Relaxed structures from a DFT study of the etch step (*Si)(*SiH)2SiI + HI(g) → (*Si)(*SiH)SiI2 + *SiH2 (HI breaking the Si-Si chain bond) on Si(110), with one H on each top Si atom

They can include metastable forms, forms that only their symmetry keeps from distorting, and reference structures, such as a clean host or a free molecule. Many lattices were held, and may come from another functional. Learned potentials proposed many of the starting structures, and made any amorphous part.

A slab (24 H, 2 I and 60 Si atoms), relaxed in r2SCAN+rVV10 with the first 24 atoms held:
86
Lattice="11.531 0 0 0 10.8715 0 0 0 27.5" pbc="T T F"
H 0 0.874 6
H 3.844 0.874 6
H 7.687 0.874 6
H 1.922 3.203 6
H 5.766 3.203 6
H 9.609 3.203 6
H 0 6.309 6
H 3.844 6.309 6
H 7.687 6.309 6
H 1.922 8.639 6
H 5.766 8.639 6
H 9.609 8.639 6
Si 0 0 7.214
Si 3.844 0 7.214
Si 7.687 0 7.214
Si 1.922 4.077 7.214
Si 5.766 4.077 7.214
Si 9.609 4.077 7.214
Si 0 5.436 7.214
Si 3.844 5.436 7.214
Si 7.687 5.436 7.214
Si 1.922 9.513 7.214
Si 5.766 9.513 7.214
Si 9.609 9.513 7.214
Si 0.001 1.364 9.123
Si 3.845 1.36 9.127
Si 7.687 1.36 9.127
Si 1.925 2.717 9.125
Si 5.766 2.718 9.132
Si 9.608 2.717 9.124
Si 0.001 6.796 9.126
Si 3.846 6.795 9.125
Si 7.686 6.795 9.124
Si 1.923 8.154 9.126
Si 5.766 8.155 9.126
Si 9.609 8.154 9.126
Si 0.003 0.009 11.04
Si 3.847 0.007 11.049
Si 7.688 0.007 11.049
Si 1.926 4.072 11.044
Si 9.609 4.072 11.043
Si 0.002 5.424 11.035
Si 3.846 5.432 11.04
Si 7.689 5.432 11.038
Si 1.922 9.522 11.037
Si 5.768 9.52 11.041
Si 9.614 9.523 11.037
Si 5.768 4.073 11.062
Si 0.003 6.782 12.947
Si 3.842 6.815 12.937
Si 7.695 6.815 12.932
Si 1.912 8.151 12.94
Si 9.626 8.151 12.94
Si 0.004 1.358 12.967
Si 3.84 1.352 12.983
Si 7.697 1.352 12.983
Si 1.925 2.719 12.968
Si 5.769 2.703 12.995
Si 9.613 2.718 12.966
Si 5.768 8.166 12.957
Si 5.772 4.179 14.834
Si 7.718 5.47 14.847
Si 1.928 4.092 14.875
Si 9.612 4.09 14.871
Si 0.003 5.431 14.869
Si 3.826 5.47 14.855
Si 1.912 9.493 14.856
Si 5.768 9.513 14.881
Si 9.623 9.491 14.858
Si 0.002 10.848 14.866
Si 3.829 10.831 14.877
Si 7.708 10.83 14.876
H 0.003 0.841 16.085
H 3.772 0.811 16.098
H 7.764 0.808 16.099
H 1.943 3.231 16.095
H 9.595 3.229 16.091
H 0.002 6.31 16.077
H 3.856 6.332 16.074
H 7.697 6.333 16.065
H 1.904 8.612 16.064
H 5.77 8.621 16.078
H 9.628 8.613 16.066
I 5.775 3.044 17.067
H 6.001 5.512 18.269
I 6.151 6.956 19.007

A slab (24 H, 2 I and 60 Si atoms), relaxed in r2SCAN+rVV10 with the first 24 atoms held:
86
Lattice="11.531 0 0 0 10.8715 0 0 0 27.5" pbc="T T F"
H 0 0.874 6
H 3.844 0.874 6
H 7.687 0.874 6
H 1.922 3.203 6
H 5.766 3.203 6
H 9.609 3.203 6
H 0 6.309 6
H 3.844 6.309 6
H 7.687 6.309 6
H 1.922 8.639 6
H 5.766 8.639 6
H 9.609 8.639 6
Si 0 0 7.214
Si 3.844 0 7.214
Si 7.687 0 7.214
Si 1.922 4.077 7.214
Si 5.766 4.077 7.214
Si 9.609 4.077 7.214
Si 0 5.436 7.214
Si 3.844 5.436 7.214
Si 7.687 5.436 7.214
Si 1.922 9.513 7.214
Si 5.766 9.513 7.214
Si 9.609 9.513 7.214
Si 3.857 1.357 9.135
Si 7.675 1.358 9.133
Si 11.524 1.37 9.111
Si 1.931 2.705 9.117
Si 9.596 2.711 9.114
Si 0.003 6.803 9.121
Si 3.854 6.792 9.119
Si 7.68 6.792 9.125
Si 1.935 8.158 9.124
Si 5.766 8.16 9.133
Si 9.6 8.153 9.121
Si 5.764 2.731 9.162
Si 11.519 0.003 11.01
Si 1.931 4.06 11.03
Si 9.6 4.063 11.028
Si 0.003 5.396 11
Si 3.859 5.409 11.018
Si 7.672 5.413 11.029
Si 9.592 9.526 11.025
Si 1.927 9.563 11.009
Si 3.87 0.045 11.09
Si 7.67 0.027 11.074
Si 5.772 4.042 11.144
Si 5.766 9.521 11.057
Si 3.817 6.877 12.834
Si 0.007 1.336 12.932
Si 1.932 2.685 12.938
Si 9.616 2.681 12.927
Si 7.671 6.782 12.922
Si 11.525 6.754 12.89
Si 9.618 8.103 12.886
Si 1.866 8.172 12.881
Si 3.907 1.408 13.044
Si 7.668 1.375 13.024
Si 5.772 8.182 12.993
Si 5.807 2.847 13.228
Si 1.82 4.047 14.827
Si 9.639 4.03 14.823
Si 11.486 5.431 14.826
Si 3.378 5.738 14.789
Si 9.662 9.419 14.791
Si 1.902 9.478 14.81
Si 11.528 10.826 14.82
Si 7.895 5.555 14.907
Si 5.781 9.533 14.929
Si 3.809 10.814 14.882
Si 7.78 10.771 14.855
H 4.655 4.863 14.951
Si 6.063 4.234 15.435
H 11.502 0.804 16.049
H 11.498 6.294 16.044
H 8.217 6.522 15.986
H 3.287 6.626 15.965
H 1.865 8.606 16.021
H 9.691 8.572 16.019
H 8.049 0.646 16.108
H 3.612 0.719 16.134
H 9.638 3.204 16.066
H 1.952 3.295 16.109
H 5.777 8.619 16.109
I 5.959 2.298 16.945
I 5.646 5.858 17.647

A slab (24 H, 2 I and 60 Si atoms), relaxed in r2SCAN+rVV10 with the first 24 atoms held:
86
Lattice="11.531 0 0 0 10.8715 0 0 0 27.5" pbc="T T F"
H 0 0.874 6
H 3.844 0.874 6
H 7.687 0.874 6
H 1.922 3.203 6
H 5.766 3.203 6
H 9.609 3.203 6
H 0 6.309 6
H 3.844 6.309 6
H 7.687 6.309 6
H 1.922 8.639 6
H 5.766 8.639 6
H 9.609 8.639 6
Si 0 0 7.214
Si 3.844 0 7.214
Si 7.687 0 7.214
Si 1.922 4.077 7.214
Si 5.766 4.077 7.214
Si 9.609 4.077 7.214
Si 0 5.436 7.214
Si 3.844 5.436 7.214
Si 7.687 5.436 7.214
Si 1.922 9.513 7.214
Si 5.766 9.513 7.214
Si 9.609 9.513 7.214
Si 0 1.363 9.123
Si 3.844 1.36 9.127
Si 7.687 1.36 9.127
Si 1.924 2.717 9.125
Si 5.766 2.718 9.133
Si 9.608 2.716 9.124
Si 0.001 6.795 9.125
Si 3.846 6.795 9.125
Si 7.686 6.795 9.124
Si 1.923 8.153 9.125
Si 5.766 8.155 9.126
Si 9.609 8.153 9.125
Si 0.001 0.009 11.04
Si 3.845 0.006 11.047
Si 7.688 0.006 11.048
Si 1.924 4.071 11.044
Si 9.608 4.071 11.042
Si 0.001 5.425 11.035
Si 3.843 5.432 11.04
Si 7.687 5.431 11.038
Si 1.919 9.521 11.036
Si 5.767 9.521 11.039
Si 9.613 9.521 11.035
Si 5.765 4.073 11.062
Si 0 6.781 12.947
Si 3.839 6.816 12.935
Si 7.693 6.814 12.932
Si 1.908 8.152 12.94
Si 9.623 8.151 12.939
Si 0.001 1.357 12.968
Si 3.838 1.35 12.982
Si 7.696 1.351 12.981
Si 1.923 2.718 12.968
Si 5.766 2.701 12.994
Si 9.611 2.718 12.966
Si 5.766 8.166 12.955
Si 5.767 4.179 14.832
Si 7.712 5.471 14.849
Si 1.926 4.091 14.873
Si 9.607 4.09 14.872
Si 0 5.43 14.869
Si 3.821 5.471 14.853
Si 1.911 9.492 14.858
Si 5.766 9.512 14.88
Si 9.62 9.491 14.856
Si 0 10.846 14.868
Si 3.827 10.83 14.876
Si 7.705 10.83 14.875
H 3.773 0.81 16.097
H 7.759 0.809 16.097
H 11.53 0.839 16.087
H 1.942 3.23 16.093
H 9.588 3.228 16.091
H -0.001 6.311 16.075
H 3.851 6.33 16.074
H 7.687 6.333 16.068
H 1.906 8.611 16.064
H 5.767 8.619 16.077
H 9.626 8.61 16.063
I 5.764 3.052 17.069
H 5.846 5.521 18.258
I 5.94 6.968 19

A slab (24 H, 2 I and 60 Si atoms), relaxed in r2SCAN+rVV10 with the first 24 atoms held:
86
Lattice="11.531 0 0 0 10.8715 0 0 0 27.5" pbc="T T F"
H 0 0.874 6
H 3.844 0.874 6
H 7.687 0.874 6
H 1.922 3.203 6
H 5.766 3.203 6
H 9.609 3.203 6
H 0 6.309 6
H 3.844 6.309 6
H 7.687 6.309 6
H 1.922 8.639 6
H 5.766 8.639 6
H 9.609 8.639 6
Si 0 0 7.214
Si 3.844 0 7.214
Si 7.687 0 7.214
Si 1.922 4.077 7.214
Si 5.766 4.077 7.214
Si 9.609 4.077 7.214
Si 0 5.436 7.214
Si 3.844 5.436 7.214
Si 7.687 5.436 7.214
Si 1.922 9.513 7.214
Si 5.766 9.513 7.214
Si 9.609 9.513 7.214
Si 0 1.363 9.123
Si 3.844 1.36 9.127
Si 7.687 1.36 9.127
Si 1.923 2.717 9.125
Si 5.765 2.718 9.133
Si 9.608 2.716 9.124
Si 0 6.795 9.125
Si 3.845 6.795 9.125
Si 7.686 6.795 9.124
Si 1.922 8.154 9.125
Si 5.765 8.154 9.124
Si 9.609 8.153 9.125
Si 0 0.01 11.041
Si 3.844 0.007 11.048
Si 7.688 0.007 11.049
Si 1.923 4.071 11.044
Si 9.607 4.071 11.043
Si 0 5.424 11.034
Si 3.843 5.431 11.039
Si 7.686 5.43 11.038
Si 1.919 9.522 11.035
Si 5.766 9.522 11.036
Si 9.613 9.521 11.035
Si 5.764 4.072 11.062
Si 3.836 6.813 12.936
Si 7.693 6.811 12.934
Si 11.53 6.779 12.947
Si 1.907 8.149 12.937
Si 9.622 8.149 12.938
Si 5.765 8.16 12.946
Si 0 1.359 12.969
Si 3.838 1.354 12.981
Si 7.693 1.354 12.982
Si 1.922 2.72 12.97
Si 5.766 2.707 12.998
Si 9.61 2.719 12.968
Si 1.925 4.094 14.876
Si 9.605 4.092 14.874
Si 5.764 4.168 14.85
Si 11.53 5.43 14.869
Si 3.825 5.469 14.853
Si 7.706 5.467 14.852
Si 1.908 9.489 14.854
Si 5.764 9.524 14.855
Si 9.62 9.489 14.855
Si -0.001 10.846 14.868
Si 3.82 10.833 14.875
Si 7.709 10.833 14.877
H 0 0.836 16.088
H 3.773 0.805 16.101
H 7.753 0.803 16.104
H 1.94 3.231 16.095
H 9.589 3.227 16.092
H 3.848 6.334 16.072
H 7.687 6.334 16.069
H 11.528 6.314 16.074
H 1.904 8.609 16.062
H 5.761 8.621 16.051
H 9.625 8.61 16.063
I 5.759 3.05 17.069
H 5.834 7.633 17.636
I 6.009 7.228 19.194

A slab (24 H, 2 I and 60 Si atoms), relaxed in r2SCAN+rVV10 with the first 24 atoms held:
86
Lattice="11.531 0 0 0 10.8715 0 0 0 27.5" pbc="T T F"
H 0 0.874 6
H 3.844 0.874 6
H 7.687 0.874 6
H 1.922 3.203 6
H 5.766 3.203 6
H 9.609 3.203 6
H 0 6.309 6
H 3.844 6.309 6
H 7.687 6.309 6
H 1.922 8.639 6
H 5.766 8.639 6
H 9.609 8.639 6
Si 0 0 7.214
Si 3.844 0 7.214
Si 7.687 0 7.214
Si 1.922 4.077 7.214
Si 5.766 4.077 7.214
Si 9.609 4.077 7.214
Si 0 5.436 7.214
Si 3.844 5.436 7.214
Si 7.687 5.436 7.214
Si 1.922 9.513 7.214
Si 5.766 9.513 7.214
Si 9.609 9.513 7.214
Si 0 1.363 9.123
Si 3.844 1.36 9.127
Si 7.687 1.36 9.127
Si 1.924 2.717 9.125
Si 5.766 2.718 9.133
Si 9.608 2.716 9.124
Si 0 6.795 9.125
Si 3.845 6.794 9.125
Si 7.685 6.795 9.124
Si 1.922 8.153 9.125
Si 5.765 8.154 9.125
Si 9.609 8.153 9.125
Si 0.001 0.009 11.04
Si 3.845 0.006 11.047
Si 7.687 0.005 11.048
Si 1.923 4.071 11.044
Si 9.607 4.071 11.043
Si 0 5.424 11.035
Si 3.843 5.431 11.04
Si 7.686 5.431 11.037
Si 1.919 9.521 11.036
Si 5.766 9.52 11.039
Si 9.613 9.521 11.036
Si 5.765 4.072 11.062
Si 0 6.781 12.947
Si 3.839 6.815 12.935
Si 7.693 6.814 12.931
Si 1.909 8.152 12.94
Si 9.623 8.151 12.94
Si 3.837 1.349 12.982
Si 7.695 1.349 12.982
Si 0.001 1.356 12.969
Si 1.923 2.718 12.969
Si 5.766 2.701 12.994
Si 9.61 2.717 12.966
Si 5.766 8.165 12.955
Si 5.767 4.179 14.831
Si 7.713 5.471 14.846
Si 1.926 4.092 14.874
Si 9.607 4.089 14.871
Si 0 5.429 14.868
Si 3.822 5.471 14.853
Si 1.911 9.492 14.857
Si 5.765 9.51 14.879
Si 9.619 9.49 14.859
Si 3.827 10.829 14.876
Si 7.704 10.828 14.876
Si 11.53 10.845 14.868
H 3.775 0.81 16.097
H 7.757 0.808 16.098
H 11.529 0.839 16.087
H 1.942 3.231 16.095
H 9.587 3.229 16.091
H 3.854 6.33 16.075
H 7.688 6.334 16.064
H 11.528 6.31 16.074
H 1.904 8.61 16.063
H 5.765 8.619 16.077
H 9.622 8.61 16.067
I 5.77 3.055 17.07
H 5.93 5.531 18.245
I 6.069 6.979 18.98

A slab (24 H, 2 I and 60 Si atoms), relaxed in r2SCAN+rVV10 with the first 24 atoms held:
86
Lattice="11.531 0 0 0 10.8715 0 0 0 27.5" pbc="T T F"
H 0 0.874 6
H 3.844 0.874 6
H 7.687 0.874 6
H 1.922 3.203 6
H 5.766 3.203 6
H 9.609 3.203 6
H 0 6.31 6
H 3.844 6.31 6
H 7.687 6.31 6
H 1.922 8.639 6
H 5.766 8.639 6
H 9.609 8.639 6
Si 0 0 7.214
Si 3.844 0 7.214
Si 7.687 0 7.214
Si 1.922 4.077 7.214
Si 5.766 4.077 7.214
Si 9.609 4.077 7.214
Si 0 5.436 7.214
Si 3.844 5.436 7.214
Si 7.687 5.436 7.214
Si 1.922 9.513 7.214
Si 5.766 9.513 7.214
Si 9.609 9.513 7.214
Si 3.863 1.37 9.129
Si 7.673 1.369 9.125
Si 11.513 1.37 9.11
Si 1.922 2.697 9.107
Si 9.595 2.718 9.11
Si 0.006 6.802 9.111
Si 3.86 6.784 9.118
Si 7.679 6.778 9.147
Si 9.601 8.145 9.123
Si 1.939 8.157 9.125
Si 5.771 8.155 9.123
Si 5.766 2.744 9.194
Si 7.683 0.018 11.04
Si 11.509 0.017 11.019
Si 1.927 4.05 11.012
Si 9.606 4.059 11.028
Si 0.007 5.408 10.992
Si 3.842 5.401 11.017
Si 5.778 9.516 11.038
Si 9.587 9.518 11.027
Si 1.929 9.603 10.983
Si 3.882 0.046 11.067
Si 7.683 5.408 11.077
Si 5.775 4.045 11.22
Si 0.005 6.866 12.81
Si 3.74 6.88 12.804
Si 1.94 2.711 12.942
Si 9.633 2.706 12.945
Si 5.731 8.098 12.908
Si 9.577 8.117 12.909
Si 1.873 8.26 12.86
Si 0.017 1.35 12.951
Si 7.73 1.3 13.018
Si 3.874 1.358 13.049
Si 7.654 6.733 13.01
Si 5.836 2.672 13.259
H 5.008 4.987 14.622
Si 0.043 5.578 14.708
Si 3.653 5.644 14.747
Si 1.868 4.149 14.781
Si 9.768 4.143 14.782
Si 5.731 9.405 14.824
Si 9.654 9.418 14.836
Si 1.889 9.5 14.849
Si 7.695 10.659 14.819
Si 3.839 10.786 14.9
Si 11.511 10.848 14.856
Si 7.817 5.439 15.014
Si 6.278 3.72 15.539
H 10.137 3.304 15.945
H 0.026 6.412 15.947
H 3.695 6.561 15.912
H 1.724 3.333 16.014
H 5.746 8.522 16.031
H 9.701 8.537 16.04
H 1.853 8.563 16.011
H 7.653 0.519 16.101
H 3.87 0.746 16.14
H 11.475 0.835 16.078
H 7.958 6.365 16.175
I 4.462 3.777 17.295
I 7.805 2.73 17.397
